According to r²SCAN+rVV10//rev-vdW-DF2, CO₂* dissociation to CO* + O* on O/Ru(0001) with an initial coverage of 11.8 O atoms/nm² (simulation cell of 1.02 nm² in the surface plane) (remark: the same calculation in rev-vdW-DF2 missed its lab check on clean surfaces' barriers; it binds differently on the clean surface) has an energy of the transition state less that on the clean surface, both relative to the gas of 1.35 eV.

At the optB88-vdW//rev-vdW-DF2 level, HCl* → Cl* + H* on CO-precovered Rh(111) (7.9 CO/nm²) (simulation cell of 1.01 nm² in the surface plane) (remark: the same calculation in rev-vdW-DF2 missed its lab check on clean surfaces' barriers; the clean surface's value is doubtful) shows an energy of the transition state less that on the clean surface, both relative to the gas of 0.21 eV.

According to r²SCAN+rVV10//rev-vdW-DF2, the reaction Mo(CH2CHCH2)Cp(CO)2* → MoCp(CO)2* + CH2CHCH2* on Mo(110) precovered with 1.7 CH2CHCH2 per nm² (simulation cell of 1.75 nm² in the surface plane) (remark: the same calculation in rev-vdW-DF2 missed its lab check on clean surfaces' barriers; the clean surface's value is doubtful) has an energy of the transition state less that on the clean surface, both relative to the gas of 0.57 eV.